DFT results

According to r2SCAN+rVV10, against HSE06's band edges, a zinc interstitial (Zn(i)) in m-GaTe has a defect's donor level, below the conduction-band bottom of 1.01 eV and a defect's deepest level, from the nearer band edge of 0.67 eV.
At the r2SCAN+rVV10 level, chalcopyrite AgInSe2 (I-42d, No. 122) shows a formation energy of -0.5 eV/atom. In the lab, it shows a formation enthalpy of -241.8 kJ/mol.
According to r²SCAN, Co2Y2Zr (Immm, No. 71) has a largest atomic moment of 0.80 μB, a magnetisation of 0.00 T, a size of the spin polarisation at Fermi level of 0.00 % and a lead of parallel spins over the best other order of -9 meV per magnetic atom.
According to GW (G0W0 from r2SCAN), AlInLi2Te4 (I-4, No. 82) (start: r²SCAN) has a calculated band gap of 3.1 eV.